Simulation summary

Task: estimate the DFT-r2SCAN result for rhombohedral Na2 O6 Te1 Ti1 in R3.
Answer: calculated density 4.26 g/cm3, E_compound − E_competing phases -41 meV atom⁻¹ and cohesion energy 4.74 eV/atom

Task: estimate the DFT-r2SCAN result for tetragonal Cd2 H2 Pd1 Rh1 in P4/mmm.
Answer: calculated density 9.67 g/cm3, cohesion energy 2.92 eV/atom and total DOS at the Fermi energy 0.30 per eV per atom

Task: estimate the r²SCAN+U result for orthorhombic manganese(III) sulfate (Mn2(SO4)3) in P2_12_12_1.
Answer: calculated density 2.94 g/cm3 and E_compound − E_competing phases 21 meV atom⁻¹
In experiments on Mn2(SO4)3 (phase not stated), the density is 3.24 g/cm³ (288 K).

Task: estimate the DFT-PBE result for Ti3Ta2Al12Si3 in I4/mmm.
Answer: calculated density 4.91 g/cm3, E_compound − E_competing phases 23 meV atom⁻¹, cohesion energy 4.70 eV/atom and total DOS at the Fermi energy 0.37 per eV per atom